First-principles data

At the DFT-r2SCAN level, trigonal Hf2ZrTaFe8 [P3m1] shows a shortest Fe–Fe bond length of 2.46 Å, a dNN(Zr–Fe) of 2.87 Å, a dNN(Ta–Fe) of 2.88 Å and a dNN(Hf–Fe) of 2.90 Å.
At the DFT-r2SCAN level, VFePt14 [P4/mmm] shows a dNN(V–Pt) of 2.71 Å, a dNN(Fe–Pt) of 2.72 Å and a shortest Pt–Pt bond length of 2.72 Å.
According to DFT-r2SCAN, hexagonal EuAg2Zn3 [P6/mmm] has a dNN(Ag–Zn) of 2.72 Å and a dNN(Eu–Ag) of 3.14 Å.
According to DFT-r2SCAN, tetragonal ZrNi15Ge4 [P4/mmm] has a dNN(Ni–Ge) of 2.49 Å, a shortest Ni–Ni bond length of 2.49 Å and a dNN(Zr–Ni) of 2.53 Å.
At the DFT-r2SCAN level, CsRb6KO [P1] shows a dNN(Rb–O) of 2.77 Å, a dNN(Rb–K) of 4.86 Å and a dNN(Cs–Rb) of 4.91 Å.
At the DFT-r2SCAN level, orthorhombic Sc2O3 [Pna2_1] shows a dNN(Sc–O) of 1.96 Å.
According to r2SCAN+rVV10, TlPmSiS4 [P21/m] has a dNN(Si–S) of 2.10 Å, a dNN(Pm–S) of 2.83 Å and a dNN(Tl–S) of 3.21 Å.
At the DFT-r2SCAN level, orthorhombic SrAg10Ga2 [Fmmm] shows a shortest Ag–Ag bond length of 2.69 Å, a shortest Ga–Ga bond length of 2.69 Å, a dNN(Ag–Ga) of 2.72 Å and a dNN(Sr–Ag) of 3.37 Å.